Computed values

PW91+SOC run on Ga3SbBi2 in P3m1, no. 156 (remark: doubtful) finished: near-Fermi-level density of states (DOS, window half-width ≈ 0.2 eV) = 0.083 states/eV per atom
LDA run on ordered RuCoZnSi0.5Ge0.5 in P-4m2, no. 115 (remark: doubtful) finished: near-Fermi-level density of states (DOS, window half-width ≈ 0.2 eV) = 0.404 states/eV per atom